Calculated properties

Task: estimate the LDA result for the point defect V_Be⁰ in lithium beryllium arsenide (LiBeAs) (space group No. 129) (48-atom supercell, referenced to the pure elements) (remark: doubtful: it includes the strain energy of another functional's geometry).
Answer: formation energy E_f 1.3 eV

Q: What does SevenNet-0+D3(BJ) (machine-learned potential) give for a neutral Ga vacancy in AlGa2N3 (space group Imm2) (30-atom cell, from the pure elements)?
A: The formation energy E_f is 8.0 eV.

Q: What does PBEsol give for InGa2PAs2 (space group Cm)?
A: The harmonic mean of the directional hole effective masses is 0.083 m_0.

Q: What does MACE-MPA-0+D3(BJ) (machine-learned potential) give for In₂TeSe (space group No. 160) (remark: without LO-TO splitting)?
A: The maximum zone-center phonon frequency (no LO-TO splitting) is 202 cm^-1.

Task: estimate the PET-OMat-S+D3(BJ) (machine-learned potential) result for Zr2Se3S (space group Cm).
Answer: volume per atom 24 Å³/atom

Q: What does PBE+D3(BJ) give for a sheet of Sb2Te3 (space group R-3m) (2 layers)?
A: The ionisation energy is 4.6 eV.

Q: What does HSE03 give for a sheet of NbWSe4 (remark: doubtful: the step to a band edge, which was taken from another method's bands, may not hold here)?
A: The work function φ is 5.5 eV.

Q: What does r2SCAN give for an Al₂NP(112̄0) slab (space group No. 156) (d_slab = 3.5 Å)?
A: The surface formation energy is 0.4 J/m².

Q: What does PET-OMAD-S (machine-learned potential) give for sodium lithium copper selenide (NaLiCu₂Se₂) (space group No. 99)?
A: The single-crystal elastic constant C44 is 13.99 GPa and the Poisson's ratio ν_H in the Hill approximation is 0.293.

Q: What does HSE06+D3(BJ)-ATM give for a matlockite-type samarium oxychloride(100) slab (d_slab = 3.9 Å) (remark: doubtful: differences from other cells or methods may come from unequal k-meshes, smearings or other settings)?
A: The highest spin moment of any atom is 4.857 μ_B.

Q: What does r2SCAN+rVV10 give for the (010) surface of FeAsS (space group P21/c) (14.0 Å film) (remark: doubtful)?
A: The E_vac − E_CBM is 4.7 eV.

Q: What does PBE give for magnesium zinc aluminum oxide (MgZnAl₄O₈) (space group No. 216)?
A: The relative permittivity ε_r (electronic contribution, averaged over directions) is 3.263, the n_avg (long-wavelength limit, mean over directions) is 1.806 and the birefringence Δn (n_e − n_o) is 0.000.

Task: estimate the PBEsol result for magnesium zinc sulfide (MgZn₂S₃) (space group No. 156).
Answer: unit cell dimension a 3.849 Å, unit-cell parameter c 9.480 Å, D_calc 3.429 g/cc, ⟨d_NN⟩ 2.337 Å and shortest nearest-neighbor distance 2.318 Å

Task: estimate the PBE result for In2AlGaO6 (space group Cm).
Answer: electron band mass 0.24 m_0

Task: estimate the r2SCAN result for the point defect Vac_V⁰ in cesium vanadium bromide (CsVBr₃) (space group No. 194) (30-atom supercell, referenced to the pure elements) (remark: not the ground state).
Answer: formation energy E_f 1.6 eV

Q: What does LDA give for the point defect Sn_Sb in stibiocolumbite (SbNbO₄) (12.5% Sn doping)?
A: The theoretical largest gap near E_F is 1.439 eV and the theoretical occupied-unoccupied gap is 0.100 eV.
In experiments on undoped SbNbO4 (Pna21), the band gap is 3.12 eV (powder).